Computed values

At the r²SCAN level, Hf3TiO8 in C2/m, No. 12 shows a lowest zone-center optical phonon frequency (negative if imaginary) of 74.09 cm⁻¹, an orientationally averaged electronic relative permittivity ε_r,∞ of 4.959 and an isotropically averaged refractive index n(λ → ∞) of 2.227.

According to r²SCAN0, stannite Cu2CdGeTe4 has a calculated E_g of 1.44 eV.

At the BEEF-vdW level, BaZn2N2 in P-3m1, No. 164 shows a mean atomic volume of 15.4 A^3/atom.

According to HSE06+D3, hafnium trisulfide in P2_1/m, No. 11 (+1% uniaxial deformation along [100]) has a mean atomic volume of 20.7 A^3/atom.